DFT results

Task: estimate the HSE06 hybrid DFT result for kesterite Cu2ZnGeTe4.
Answer: cell volume per atom 27.5 A^3/atom

Task: estimate the HSE06 hybrid DFT result for triclinic ZnCd3As4P4 (space group P1).
Answer: maximum zone-centre vibrational frequency of the computational cell 383.6 cm-1 and ΔH_mix relative to CdAsP (I212121) and ZnAsP (I212121) 5.509 meV/atom

Q: What does r2SCAN meta-GGA give for monoclinic K2HOCl (space group P21/m) (uniaxial strain ε = -1% along [001])?
A: The cell volume per atom is 20.9 A^3/atom.

Task: estimate the DFT-LDA result for hexagonal Sn3C (space group P63mc).
Answer: ΔE_f 0.56 eV/atom

Task: estimate the AM05 result for trigonal B2NP (space group P3m1) ((11-20) plane strained biaxially by +3%).
Answer: calculated VBM–CBM gap 0.23 eV

Task: estimate the PET-MAD-S 1.6 (machine-learned potential) result for rhombohedral Ca2AuO2Cl (space group R-3m).
Answer: elastic stiffness constant C44 16.70 GPa, Poisson's ratio from the Hill-averaged bulk and shear moduli 0.341, polycrystalline longitudinal elastic wave velocity v_l 4.316 km/s, isotropic aggregate V_S 2.121 km/s and θ_D^el 265.7 K

Task: estimate the AM05 result for trigonal IrPt5Ni3 (space group P31m).
Answer: cell volume per atom 13.5 A^3/atom

Q: What does r²SCAN+SOC give for rhombohedral Zr2VMo2 (space group R-3m)?
A: The cell volume per atom is 17.5 A^3/atom.